Calculated properties

1. reduced-density amorphous InGaZnO<sub>4</sub> (ρ = 5.53 g cm⁻³), hydroxyl's O at interstitial H (charge +1): r²SCAN with a full core hole (remark: such values missed their lab check; a learned potential made the glass; some sites aren't minima in HSE06; some sites include a lasting rearrangement of the glass) ⟨E<sub>onset</sub>⟩ of the O K edge (mean of 37 sites, σ<sub>abs</sub> = 0.25 Mb, broadening 1 eV, aligned to exp. ZnO peak) 533.43 eV, lowest site-resolved O K-edge NEXAFS onset (37 sites, threshold of 0.25 Mb, spectra broadened by 1 eV and calibrated to the experimental peak of ZnO) 532.38 eV, highest O K-edge XAS onset energy among 37 sites (at a cross section of 0.25 Mb, broadened by 1 eV, aligned to the experimental ZnO peak) 534.52 eV, 1σ width of the distribution of O K-edge absorption onset energies over 37 sites 0.54 eV, average O K-edge NEXAFS onset energy (7 sites each bonded to 1 Ga and 2 Zn, 0.25 Mb cross-section criterion, 1 eV broadening, aligned using the experimental ZnO peak) 534.09 eV, arithmetic mean of the oxygen K-edge onsets of the 6 sites whose bonding environment is 2 In (defined at 0.25 Mb, 1 eV spectral broadening, energy axis calibrated with the measured ZnO peak) 533.03 eV